Simulation summary

1. hydrogen-covered Si0.75Ge0.25 (001) surface with 2×1 periodicity, apart from the reaction site, reaction Cl* + H* → HCl(g) (recombinative desorption) at neighbouring atoms of two dimers in one row (Si-Cl and Si-H), 2.41 nm² cell: r2SCAN+rVV10 (remark: this method missed its lab check on barriers; a lower path may exist; one random arrangement of the alloy; the saddle may be that of another motion) activation barrier 3.21 eV, energy barrier of the reverse surface reaction, from adsorbed products 0.05 eV, maximum uphill energy along the full pathway through desorption, from any state to any later one 3.21 eV
2. hydroxylated rutile-SnO2(110) carrying 4.7 terminal OH nm⁻² and 4.7 bridging OH nm⁻², reaction OH* + CF3COOH → O2CCF3* + H2O (surface group's replacement), 1.29 nm² cell: HSE06-D3(BJ)//r2SCAN+rVV10 (remark: not checked against measurements; sensitive to the slab's thickness) barrier height referenced to the adsorbed state 0.98 eV, saddle-point energy relative to the separated reactants 0.13 eV, energy barrier of the reverse surface reaction, from adsorbed products 0.89 eV
3. Si(100)-(2×1), with one H on each dimer atom, reaction Si-H* + SiMe3(NMe2) → Si-SiMe3* + HNMe2 (ligand exchange on a hydrogen-ended surface), 1.18 nm² cell: ωB97M-V//r2SCAN+rVV10 (remark: not checked against measurements) barrier height referenced to the adsorbed state 1.29 eV, saddle-point energy relative to the separated reactants 0.78 eV, energy barrier of the reverse surface reaction, from adsorbed products 1.01 eV, maximum uphill energy along the full pathway through desorption, from any state to any later one 1.29 eV
4. OH-terminated amorphous Al2O3 (7.2 OH nm⁻²), reaction SiMe2(NMe2)2 → SiMe2(NMe2)* + NMe2* (SiMe2(NMe2)2 = bis(dimethylamino)dimethylsilane), 1.11 nm² cell: r2SCAN+rVV10 (remark: this method missed its lab check on barriers; one patch of a glass that a learned potential made; other bonds change too; the saddle covers only part of the step; the slab has a lower form) surface reaction barrier starting from the adsorbed state 1.68 eV, ETS − E(separated reactants) 0.27 eV
5. H-covered Si(001)-2×1, with one As atom in the nearest like top site that isn't bonded to the site, reaction H* + H* → H2(g) (recombinative desorption) at neighbouring atoms of two dimers in one row (Si-H and Si-H), no H on As, 2.36 nm² cell: RPBE//r2SCAN+rVV10 (remark: r2SCAN+rVV10 missed its lab check on barriers) activation barrier 2.13 eV, energy barrier of the reverse surface reaction, from adsorbed products 0.02 eV, maximum uphill energy along the full pathway through desorption, from any state to any later one 2.13 eV
6. amorphous SiO2 with a methylated surface, used as a model of SiOCH, having 2.8 Si-CH3 and 1.4 OH per square nanometer, reaction C4H10O3P* + H* → BuPO3H2 at a full inhibitor layer of butylphosphonic acid (bound by BuPO3H2 + OH* → PC4H10O3* + H2O; 0.7 per nm²), 1.45 nm² cell: ωB97M-V//r2SCAN+rVV10 (remark: r2SCAN+rVV10 missed its lab check on layers' densities and losses; a lower path may exist; one patch of a glass that a learned potential made; the products lie above the transition state; the saddle may be that of another motion; the slab may have a lower form) activation energy 1.33 eV
7. Ge(100)-p(2×2) (bare surface, buckled dimers), reaction GeCl4 → GeCl3* + Cl*, 1.28 nm² cell: HSE06-D3(BJ)//r2SCAN+rVV10 (remark: r2SCAN+rVV10 missed its lab check on barriers; a lower path may exist) surface reaction barrier starting from the adsorbed state 0.26 eV, ETS − E(separated reactants) -0.40 eV
8. H-covered Si(001)-2×1, with one P atom just under the site, reaction BH3(g) + H* → BH2* + H2(g) (exchange with a surface group; the two bonds swap partners) at a surface Si atom, 2.36 nm² cell: r2SCAN+rVV10 (remark: not checked against measurements; a higher saddle may lie on the way; the saddle covers only a later part of the step) barrier height referenced to the adsorbed state 0.74 eV, saddle-point energy relative to the separated reactants -0.14 eV
9. Cu2O(100) model of the Cu native oxide, with 5.6 bridging OH sites per nm², reaction O-H* + Mo(NtBu)2(NMe2)2 → O-Mo(NtBu)2(NMe2)* + HNMe2 (Mo(NtBu)2(NMe2)2 = bis(tert-butylimido)bis(dimethylamido)molybdenum), 1.43 nm² cell: r2SCAN+rVV10 (remark: this method missed its lab check on barriers) surface reaction barrier starting from the adsorbed state 0.34 eV, ETS − E(separated reactants) -1.01 eV
10. clean Co(0001), reaction Hacac → C5H7O2* + H* (by C-H scission; Hacac = acetylacetone (enol)), 0.84 nm² cell: RPBE//r2SCAN+rVV10 (remark: r2SCAN+rVV10 missed its lab check on barriers) surface reaction barrier starting from the adsorbed state 0.55 eV, ETS − E(separated reactants) 1.37 eV
11. β-Si3N4(0001) with 6.0 OH and 6.0 NH per nm², carrying the product of O-H* + MoOF4 → O-MoOF3* + HF, reaction MoOF3* + H2 → MoHF3(OH)*, 1.50 nm² cell: r2SCAN+rVV10 (remark: not checked against measurements; the precursor's own reaction is doubtful; the slab has a lower form) surface reaction barrier starting from the adsorbed state 2.24 eV, ETS − E(separated reactants) 2.14 eV, annealed-surface reaction energy, separated reactants to adsorbed products 1.19 eV
12. clean TiN(100) surface, reaction Ru(chd)(CO)3 → C9H7O3Ru* + H* (by C-H scission, with the H going to the surface's N; Ru(chd)(CO)3 = tricarbonyl(1,3-cyclohexadiene)ruthenium), 1.16 nm² cell: r2SCAN+rVV10 (remark: this method missed its lab check on barriers) surface reaction barrier starting from the adsorbed state 1.32 eV, ETS − E(separated reactants) -0.29 eV